Calculated properties

[r2SCAN+rVV10] Ta8InTe [I4mm]: K0 = 127 GPa